DFT results

Crystal  Case  Functional  Remark  Transition level above valence band of 4H-SiC (0/-2) [eV]
Si vacancy near the nitrided SiO₂/4H-SiC interfaces on both polar faces  3.2 Å into the 4H-SiC from interface 1, the Si face, (0001), of 4H-SiC against nitrided SiO2, at a site bonded to 4 C  HISS  one site in one model; the defect moves or rebonds away from this site; a broken-symmetry spin state; the same calculation in HSE06 missed its lab check  2.39